Computed values

gaseous HfCp2(OH), name: bis(cyclopentadienyl)(hydroxo)hafnium; ωB97M-V//ωB97X-D3(BJ); ΔE for cation relaxation from the neutral equilibrium structure -0.08 eV
gaseous SnMe3(SMe), name: (methanethiolato)trimethyltin; ωB97M-V//ωB97X-D3(BJ); ΔE for cation relaxation from the neutral equilibrium structure -0.32 eV
gaseous C2H5I, name: iodoethane; ωB97M-V//ωB97X-D3(BJ); ΔE for cation relaxation from the neutral equilibrium structure -0.04 eV
gaseous Hf(OMe)4(NHMe2), name: (dimethylamine)tetramethoxohafnium; ωB97M-V//ωB97X-D3(BJ) (remark: DFT may falsely share the charge between the ion's pieces); negative of the cation's reorganisation energy from the neutral geometry (cation fragments into a loose complex) -1.30 eV